Task: estimate the r²SCAN result for ordered Mg0.5Zn0.5O (space group Pmmn, #59) (at 4 GPa).
Answer: lattice thermal conductivity (κ_xx + κ_yy + κ_zz)/3 at room temperature 16.06 W m⁻¹ K⁻¹ and lattice thermal conductivity (κ_xx + κ_yy + κ_zz)/3 at room temperature with one isotope per element 16.39 W m⁻¹ K⁻¹

In experiments on MgTe (β, wurtzite, P63mc), the static permittivity is 6.1.
Q: What does LDA give for MgTe (magnesium telluride) (space group F-43m, #216)?
A: The static dielectric constant κ is 8.

Q: What does PBEsol give for ScYZn2 (space group P4/mmm, #123)?
A: The wavenumber of the lowest-lying optical phonon at the Brillouin zone centre (negative if imaginary) is 117.5 cm^-1, the ρ_ph(300 K) in the ab plane is 44.51 uOhm cm, the phonon resistivity ρ_ph parallel to c at room temperature is 80.27 uOhm cm, the electron-phonon coupling strength λ is 0.420 and the electron mean free path at room temperature is 2.769 nm.

Q: What does r2SCAN+D3(BJ) give for ordered Al0.25In0.75Te2 (space group Cm, #8)?
A: The mean density of states in a window of roughly ±0.4 eV centred on E_F is 0.170 states/eV per atom.

Task: estimate the HSE06 result for AtBaHO (space group C2/m, #12).
Answer: density 5.133 g/cm³, ⟨d_NN⟩ 1.980 angstrom, a-axis length 12.98 angstrom, b-axis length 4.685 angstrom, c-axis length 8.196 angstrom and angle between the a and c axes of the conventional cell 108.9 °

Task: estimate the PBEsol result for LaAuMn2 (space group R3m) (remark: not the ground state).
Answer: volume per atom 21 Å3/atom

Task: estimate the r²SCAN result for Mo2RuTi (space group Immm, #71).
Answer: mean density of states in a window of roughly ±0.2 eV centred on E_F 0.613 states/eV per atom, mean Fermi velocity ⟨v_F⟩ 5.788 10⁵ m/s, Drude ħω_p (rms average over x, y and z) 6.363 eV and ρ × λ (directional average) 8.049 10⁻¹⁶ Ω m²

Q: What does r²SCAN give for C4HfNb3Ta4 (space group P1, #1)?
A: The bulk modulus B_0 is 239 GPa.

Task: estimate the r2SCAN+SOC result for Cu2SiSr (space group P63/mmc, #194) (on the lattice of CaCu2Si).
Answer: mean density of states in a window of roughly ±0.2 eV centred on E_F 0.303 states/eV per atom

Q: What does PBEsol+SOC give for Au5Sc (space group F-43m, #216) (on the lattice of YAu5)?
A: The mean density of states in a window of roughly ±0.2 eV centred on E_F is 0.579 states/eV per atom.

Q: What does LDA give for Ga2SnSrZn (space group Imm2, #44)?
A: The volume per atom is 21 Å3/atom.

Q: What does SevenNet-0 (machine-learned potential) give for BiF6Rh (space group R-3, #148) (remark: without LO-TO splitting)?
A: The top zone-centre optical mode is 502 cm^-1.

Task: estimate the HSE06 result for MgCN2 (magnesium cyanamide) (space group Pnma, #62) (at 1.5 GPa).
Answer: calculated minimum direct band gap 5.731 eV

Q: What does PET-MAD-S 1.6 (machine-learned potential) give for Mg3Cu2 (space group P-3m1)?
A: The Hill-averaged shear modulus G_H is 23.88 GPa, the Hill Young's modulus E_H is 62.91 GPa, the single-crystal elastic constant C11 is 82.30 GPa, the single-crystal elastic constant C12 is 52.87 GPa, the single-crystal elastic constant C13 is 34.09 GPa and the single-crystal elastic constant C33 is 110.6 GPa.

Task: estimate the r²SCAN result for Al4CuPtRh2 (space group R-3m, #166).
Answer: mean density of states in a window of roughly ±0.2 eV centred on E_F 0.253 states/eV per atom

Q: What does HSE06 give for CdCl6Cs2Sn (space group Fm-3m, #225)?
A: The ΔH_f is -1.5 eV/atom.